Calculated properties

Compound	Symmetry	Case	Theory	Remark	Result
α-cristobalite SiO2(101) with 4.9 F per nm², then modified (O replaced by 2 F: 0.6 per nm²)	-	recoil ejection of Si from the surface, kick along the outward normal to the Si atom and not to its ligands, which has 2 Si-O and 2 Si-F bonds to the surface or its ligands and lies 1.00 Å below the highest atom, 1.63 nm² cell at 0 K, one trajectory after a recoil of 20.26 eV, the departing fragment being the kicked atoms with any ligands that hung on them, less any that have broken away	r2SCAN molecular dynamics	-	peak binding force on the escaping fragment 7.98 eV/Å; rise of the departing fragment at the greatest force 0.32 Å
the aqueous cleavage of the Ge-O bond of Ge(SiH3)3-OH (a cluster model of SiGe) by HF with H3O⁺	-	3 further explicit waters, etchant at 1 mol/L, its parts already together, associative path	PBE0-D3(BJ)/SMD//B3LYP-D4	this method missed its lab check; rough, as its top isn't a saddle	ΔG‡ at 25 °C (maximum rise in G from the reactants or any prior minimum) 36.9 kJ/mol; log10 of the Eyring rate constant per bond (s⁻¹) at 25 °C and 1 M preassociated etchant 6.3
In2O3 in the amorphous state	-	In atom (bonded to 6 O; 2.74 Å from the defect) at interstitial H (charge +1; as a hydroxyl; nearest metals In at 2.6 Å, In at 2.7 Å, In at 2.7 Å, In at 2.9 Å and In at 2.9 Å)	r2SCAN meta-GGA	such values missed their lab check, which had only other elements; a learned potential made the glass	¹¹⁵In nuclear quadrupole coupling constant (C_Q) -215 MHz; electric field gradient asymmetry parameter 0.50
fluorine-modified reconstructed m-HfO2(001), with O replaced by 2 F (2.8 per 100 Å²)	-	recoil ejection of HfF2 from the surface, whole HfF2 group kicked away from the surface along its normal, ligands shared with neighbours included, 4 Hf-O and 2 F-Hf surface bonds, Hf 1.21 Å below the topmost atom, 1.06 nm² slab cell at 0 K	PBEsol on r2SCAN geometries	not checked against measurements; may be of another electronic state than r2SCAN's	energy required to fully detach neutral HfF2 without re-optimisation of either fragment 17.28 eV
initially bare rutile GeO2(110), after replacing 5.6 O per nm² by 2 F each	-	1.07 nm² cell	r2SCAN+rVV10	sensitive to the slab's thickness	number of severed backbonds in the slab cell 0
CH3CH2O on the Rh(111) surface at a hexafluoroacetylacetonate precoverage of 1.3 nm⁻²	-	1.57 nm² cell, hfac: hexafluoroacetylacetonate	RPBE//rev-vdW-DF2	the same calculation in rev-vdW-DF2 missed its lab check on clean surfaces; the clean surface's cell may differ in width	ΔE_ads relative to the clean surface (positive = weaker adsorption) -0.14 eV
amorphous In-Ga oxide (In:Ga = 1:2)	-	O atom (bonded to 1 In and 2 Ga; 2.59 Å from the defect) at interstitial H (charge -1; as H on metal; nearest metals Ga at 1.7 Å, In at 1.9 Å, In at 2.4 Å, Ga at 2.9 Å and Ga at 3.4 Å)	HSE06 on r2SCAN geometries	such values missed their lab check; a learned potential made the glass; usually not the lowest form at this charge	¹⁷O NMR quadrupolar coupling parameter C_Q 5.54 MHz
the aqueous cleavage of the Si-O bond of Si(OH)2-O in the ring Si(OH)2O(SiH2O)2 (a cluster model of strained SiO2) by water (helped by NH3)	-	3 further explicit waters, etchant at 1 mol/L, associative path	r2SCAN-D4/SMD//B3LYP-D4	this method missed its lab check	ΔG(separated reactants → reactant complex) at 25 °C 6.8 kJ/mol; Gibbs free energy of the first transition state (Si-O bond formation and H transfer) relative to the separated reactants at 25 °C 41.5 kJ/mol; Gibbs free energy of the intermediate (adduct) relative to the separated reactants at 25 °C 26.6 kJ/mol; Gibbs free energy of TS2 (Si–O bond cleavage) relative to the separated reactants at 25 °C 40.9 kJ/mol; Gibbs free energy of the product complex relative to the separated reactants at 25 °C -6.7 kJ/mol
aqueous cleavage of the Si-B bond of Si(OH)3-BH3⁻ (a cluster model of boron-doped silicon) by F⁻	-	3 further explicit waters, etchant at 1 mol/L, a second alternative to the lowest path found, dissociative path	r2SCAN-D4/SMD//B3LYP-D4	this method missed its lab check; continuum solvation is poor at so high a charge	ΔG‡ at 25 °C (maximum rise in G from the reactants or any prior minimum) 131.7 kJ/mol
C1 W2	P-31m	Cd_W	r2SCAN meta-GGA	not checked against measurements	dissolution energy of Cd with elemental bulk Cd and W as reference states 2.54 eV
bixbyite Y2O3	-	O_i–H_i, charge +1, C1 symmetry, local vibrational mode: the highest of 4, mainly a stretch of O-H	r2SCAN meta-GGA	the structure may be metastable in r2SCAN; rough, as the stretch pulls hard on its neighbours	harmonic frequency shift on replacing the defect's hydrogen with deuterium -901.8 1/cm; harmonic H/D frequency ratio with the defect's H replaced by D 1.373; ¹⁶O → ¹⁸O isotope shift of the harmonic frequency for an O atom 0.99 Å from the defect H atom -11.0 1/cm
loss of one H atom from adsorbed N2H4 to the Mo(321) surface, leaving NH2NH* and H*, at a CH2CHCH2 precoverage of 2.7 per nm²	-	surface cell area 1.11 nm²	harmonic transition-state theory on RPBE//rev-vdW-DF2	any barrier to entering the layer is left out	log₁₀ of the reaction probability per gas-surface collision at 300 °C, without blocking by the layer -5.7
the reaction SiOCH3* → CH3O* + Si* on Si-terminated ZrSi2(021) (axes c < a < b)	-	-	harmonic transition-state theory on rev-vdW-DF2	this method missed its lab check on barriers	log10 k_fwd (s⁻¹) at 200 °C 0.8; log10 k_fwd (s⁻¹) at 300 °C 2.7; log10 k_fwd (s⁻¹) at 400 °C 4.1; log10 of the reverse reaction rate per site in s⁻¹ at unit coverages and 300 °C -0.4
amorphous ternary oxide containing indium and zinc in a mole ratio of 1 to 2	-	Zn atom (bonded to 4 O; 2.53 Å from the defect) at an O vacancy (charge +2; the missing O was bonded to 2 In and 2 Zn; nearest metals In at 2.4 Å, In at 2.4 Å, Zn at 2.5 Å, Zn at 2.5 Å and Zn at 2.8 Å)	r2SCAN meta-GGA	not checked against measurements; a learned potential made the glass; includes a lasting rearrangement of the glass; without the cell's charged background, about 0.2 eV higher per unit of positive charge; with the core hole its sign may differ	initial-state Zn 1s core-level binding energy shift relative to the Zn average in the defect-free film -0.12 eV; Zn 1s BE shift (initial state only, same atom, defective minus pristine) -0.21 eV
amorphous ternary oxide containing indium and gallium in a mole ratio of 1 to 1	-	O atom (bonded to 1 In and 2 Ga; to 2 In and 2 Ga without the defect; 3.87 Å from the defect) at an O vacancy holding two H (charge +2; as one H on metal and a hydroxyl; the missing O was bonded to 3 In and 1 Ga; nearest metals In at 2.0 Å, In at 2.2 Å, Ga at 2.4 Å, In at 2.8 Å and In at 3.8 Å)	r2SCAN meta-GGA	such values missed their lab check; a learned potential made the glass	¹⁷O NMR quadrupolar coupling parameter C_Q 5.32 MHz; electric field gradient asymmetry parameter 0.59
diamond(100)-(2×1), with one F on each dimer atom	-	etch step (*C)2(*CF)CF + HF(g) → (*C)2CF2 + *CHF (HF breaking the C-C dimer bond), 1.01 nm² cell	transition-state theory on RPBE//r2SCAN+rVV10	r2SCAN+rVV10 missed its lab check on barriers	log10 of the forward rate per vacant site (s⁻¹) from the gas at a reactant partial pressure of 1 Torr and 25 °C -113.4; log10 of the forward rate per vacant site (s⁻¹) from the gas at a reactant partial pressure of 1 Torr and 250 °C -63.7; log10 of the forward rate per vacant site (s⁻¹) from the gas at a reactant partial pressure of 1 Torr and 600 °C -37.2
Si-O bond-breaking step in wet etching of low-k OSG (modeled by the Si(CH3)2(OH)-OSiH3 cluster) by H3PO4 plus H3O⁺ in water	-	with 3 extra waters treated explicitly, 1 mol L⁻¹ preassembled etchant, direct pathway involving no adduct	ωB97M-V/SMD//B3LYP-D4	this method missed its lab check	ΔG(separated reactants → reactant complex) at 25 °C 20.2 kJ/mol; ΔG‡ relative to separated reactants (Si-O forming, Si-O breaking, 2 H transfers, 25 °C) 88.0 kJ/mol; Gibbs free energy of the product complex relative to the separated reactants at 25 °C 30.2 kJ/mol
a bilayer of GaSe-type GaInS2 (S-Ga-In-S from the bottom) on GaSe with its upper layer shifted 5/6 of the cell's long diagonal from AbbA AccA stacking	-	sites lettered from the bottom, anions in capitals, strained to a common lattice, AbbA BaaB is at 1/3	r2SCAN+rVV10	not checked against measurements	energy relative to AbbA BaaB stacking 44.94 meV per unit cell; vertical distance between the nearest atomic planes of adjacent layers 3.606 Å; electrostatic potential offset between vacuum plateaus (top minus bottom) -372.5 mV
Mo1 Si2	I4/mmm	Ga_Si	optB86b-vdW on r2SCAN geometries	not checked against measurements; may not be converged with the cell's size	dissolution energy of Ga with elemental bulk Ga and Si as reference states 0.48 eV
monoclinic Ga2O3	-	Zn_Ga–Zn_Ga, charge -1, spin 1/2, on the Ga site with 4 O at a mean 1.84 Å and the Ga site with 4 O at a mean 1.84 Å, about Cs symmetry, nucleus: Zn with 4 O at 1.89 to 1.99 Å, part of the defect, 1.99 Å from the atom with the most spin, mean of 2 alike	DD-PBE0 on HSE06 geometries	-	⁶⁷Zn quadrupolar coupling constant CQ 22.2 MHz; spin-up minus spin-down electron count in the atom's Voronoi cell 0.005 electrons
reaction PtO(Cp)* → Pt(Cp)* + O* on Pt(111)	-	-	r2SCAN+rVV10//rev-vdW-DF2	the same calculation in rev-vdW-DF2 missed its lab check; an adsorbate's ring lies on the surface, and has nearly left its metal	activation energy (Ea) relative to the adsorbed reactant state 0.42 eV
3C-SiC	-	V_C–P_Si, 3C polytype, charge +2, spin 1/2, about C3v symmetry, nucleus: Si with 4 C at 1.88 to 1.91 Å, 6.27 Å from the atom with the most spin, mean of 3 alike	HSE06 hybrid DFT	the isotropic part lacks core polarization	²⁹Si isotropic hf coupling (Axx + Ayy + Azz)/3 -3.47 MHz; anisotropic part b of the silicon-29 hyperfine interaction (where A∥ = a + 2b) -0.78 MHz
ZrO2 (polar orthorhombic Pca2₁) doped with Sc on 12.5% of the cation sublattice and charge-balanced by vacancies on 3.12% of O sites	-	(001) layer strained biaxially by 0%, random alloy modelled by a single Zr28Sc4O62 SQS, no domain walls, long axis as 1 and polarization direction as 3, fluorite taken as the nonpolar reference	DFT (PBEsol)	not checked against measurements; functionals disagree widely	e33 -0.46 C m⁻²
Ru	P63/mmc	random distribution of I on the Ru sublattice, 6.2 defects per 100 lattice sites	DFT (PBEsol)	-	smallest nearest-neighbour separation between iodine atoms 3.06 Å; d_min(I–Ru) 2.54 Å; smallest nearest-neighbour separation between ruthenium atoms 2.53 Å